Compound, Space group, Functional, Result, observed
ordered PbTe0.25Se0.75, "Pm-3m, No. 221", GGA-PBEsol, volumetric mass density 8.388 g/cm³; average nearest-neighbor distance 3.091 angstrom; unit cell dimension a 6.182 angstrom; mean interatomic distance between selenium and its 6 nearest neighbouring atoms 3.091 angstrom; mean interatomic distance between tellurium and its 6 nearest neighbouring atoms 3.091 angstrom, -
Na4H3F, "Pm-3m, No. 221", GGA-PBEsol, volumetric mass density 1.780 g/cm³; average nearest-neighbor distance 2.369 angstrom; unit cell dimension a 4.738 angstrom; mean interatomic distance between fluorine and its 6 nearest neighbouring atoms 2.369 angstrom; mean interatomic distance between hydrogen and its 6 nearest neighbouring atoms 2.369 angstrom, -
Lu2Co5RuB4, "Cmmm, No. 65", GGA-PBEsol, volumetric mass density 10.19 g/cm³; average nearest-neighbor distance 2.187 angstrom; unit cell dimension a 4.928 angstrom; b 8.778 angstrom; unit cell dimension c 5.945 angstrom; mean interatomic distance between cobalt and its 4 nearest neighbouring atoms 2.056 angstrom, -
Ga3InP3As, "P1, No. 1", GGA-PBEsol, volumetric mass density 4.646 g/cm³; average nearest-neighbor distance 2.383 angstrom; mean interatomic distance between indium and its 4 nearest neighbouring atoms 2.520 angstrom, -
AlIn7P6As2, C2, GGA-PBE, volumetric mass density 4.591 g/cm³; average nearest-neighbor distance 2.536 angstrom; unit cell dimension a 24.52 angstrom; b 5.954 angstrom; unit cell dimension c 5.956 angstrom; cell angle beta (conventional cell) 104.0 °, -
OsRuFe6C8, R3, LDA, volumetric mass density 8.739 g/cm³; average nearest-neighbor distance 1.870 angstrom; unit cell dimension a 5.845 angstrom; unit cell dimension c 13.92 angstrom; mean interatomic distance between ruthenium and its 4 nearest neighbouring atoms 1.997 angstrom; mean interatomic distance between osmium and its 4 nearest neighbouring atoms 1.998 angstrom, -
Ta3Nb3As5P, "Cm, No. 8", r²SCAN, volumetric mass density 9.868 g/cm³; average nearest-neighbor distance 2.588 angstrom; unit cell dimension a 12.20 angstrom; b 3.419 angstrom; unit cell dimension c 10.32 angstrom; cell angle beta (conventional cell) 106.4 °, -
ZrWO4, Pc, GGA-PBE, volumetric mass density 8.338 g/cm³; average nearest-neighbor distance 2.056 angstrom; unit cell dimension a 5.085 angstrom; b 5.066 angstrom; unit cell dimension c 5.367 angstrom; cell angle beta (conventional cell) 102.4 °, -
CsRbLiInCl6, "F-43m, No. 216", GGA-PBEsol, volumetric mass density 3.503 g/cm³; average nearest-neighbor distance 2.737 angstrom; unit cell dimension a 10.16 angstrom; mean interatomic distance between rubidium and its 12 nearest neighbouring atoms 3.592 angstrom; mean interatomic distance between cesium and its 12 nearest neighbouring atoms 3.592 angstrom, -
Co3Ag, "Pm-3m, No. 221", GGA-PBEsol, volumetric mass density 9.802 g/cm³; average nearest-neighbor distance 2.574 angstrom; unit cell dimension a 3.640 angstrom; mean interatomic distance between silver and its 12 nearest neighbouring atoms 2.574 angstrom; mean interatomic distance between cobalt and its 12 nearest neighbouring atoms 2.574 angstrom, -
HfZr2Si3N8, "Pm, No. 6", GGA-PBEsol, volumetric mass density 5.060 g/cm³; average nearest-neighbor distance 1.839 angstrom; unit cell dimension a 7.854 angstrom; b 3.176 angstrom; unit cell dimension c 7.976 angstrom; cell angle beta (conventional cell) 113.2 °, -
La2ScInO6, "P2_1/c, No. 14", GGA-PBEsol, volumetric mass density 6.557 g/cm³; average nearest-neighbor distance 2.156 angstrom; unit cell dimension a 5.670 angstrom; b 5.860 angstrom; unit cell dimension c 9.912 angstrom; cell angle beta (conventional cell) 124.9 °, -
AgInI2, "I4/mcm, No. 140", GGA-PBEsol, volumetric mass density 6.323 g/cm³; average nearest-neighbor distance 2.999 angstrom; unit cell dimension a 8.202 angstrom; unit cell dimension c 7.440 angstrom; mean interatomic distance between indium and its 14 nearest neighbouring atoms 3.722 angstrom, -
Mg2Zn2SiGeO8, "Cm, No. 8", r²SCAN, volumetric mass density 4.492 g/cm³; average nearest-neighbor distance 1.805 angstrom; unit cell dimension a 10.35 angstrom; b 5.966 angstrom; unit cell dimension c 4.888 angstrom; cell angle beta (conventional cell) 90.17 °, -
In4Ga2P3Sb2As, Cm, GGA-PBEsol, volumetric mass density 5.234 g/cm³; average nearest-neighbor distance 2.516 angstrom; unit cell dimension a 13.92 angstrom; b 4.222 angstrom; unit cell dimension c 12.02 angstrom; cell angle beta (conventional cell) 114.8 °, -
strontium sulphite, "P2_1/m, No. 11", GGA-PBE, volumetric mass density 3.768 g/cm³; average nearest-neighbor distance 1.767 angstrom; unit cell dimension a 4.478 angstrom; b 5.341 angstrom; unit cell dimension c 6.459 angstrom; cell angle beta (conventional cell) 106.9 °, SrSO3 (orthorhombic): density = 3.9 g/cm³
Ag2PdH2, "I4/mmm, No. 139", r²SCAN, volumetric mass density 9.283 g/cm³; average nearest-neighbor distance 1.804 angstrom; average Ag nearest-neighbor distance 1.982 angstrom, -
Ga6As5N, "P31m, No. 157", GGA-PBEsol, volumetric mass density 5.497 g/cm³; average nearest-neighbor distance 2.239 angstrom; unit cell dimension a 6.669 angstrom; unit cell dimension c 6.328 angstrom; mean interatomic distance between nitrogen and its 4 nearest neighbouring atoms 2.000 angstrom; mean interatomic distance between arsenic and its 4 nearest neighbouring atoms 2.450 angstrom, -
Na3In, "Fm-3m, No. 225", GGA-PBE, volumetric mass density 2.547 g/cm³; average nearest-neighbor distance 3.389 angstrom; unit cell dimension a 7.826 angstrom; mean interatomic distance between sodium and its 8 nearest neighbouring atoms 3.389 angstrom; mean interatomic distance between indium and its 8 nearest neighbouring atoms 3.389 angstrom, -
BNbS4, "I4_1/amd, No. 141", GGA-PBEsol, volumetric mass density 3.769 g/cm³; average nearest-neighbor distance 2.009 angstrom; unit cell dimension a 7.705 angstrom; unit cell dimension c 6.885 angstrom; average S nearest-neighbor distance 1.911 angstrom, -
Yb4Se3S, Pm-3m, r²SCAN, volumetric mass density 8.346 g/cm³; average nearest-neighbor distance 2.881 angstrom; unit cell dimension a 5.761 angstrom; mean interatomic distance between selenium and its 6 nearest neighbouring atoms 2.881 angstrom; mean interatomic distance between sulfur and its 6 nearest neighbouring atoms 2.881 angstrom, -
In3Ga3P3SbAs2, "Cm, No. 8", GGA-PBEsol, volumetric mass density 5.091 g/cm³; average nearest-neighbor distance 2.475 angstrom; unit cell dimension a 21.41 angstrom; b 4.101 angstrom; unit cell dimension c 6.821 angstrom; cell angle beta (conventional cell) 90.02 °, -
InAlGa2P4, "Cm, No. 8", GGA-PBE, volumetric mass density 3.793 g/cm³; average nearest-neighbor distance 2.404 angstrom; unit cell dimension a 14.74 angstrom; b 3.957 angstrom; unit cell dimension c 6.871 angstrom; cell angle beta (conventional cell) 117.7 °, -
HfSnO4, "P2/c, No. 13", GGA-PBE, volumetric mass density 6.989 g/cm³; average nearest-neighbor distance 2.069 angstrom; unit cell dimension a 5.689 angstrom; b 5.687 angstrom; unit cell dimension c 6.039 angstrom; cell angle beta (conventional cell) 118.5 °, -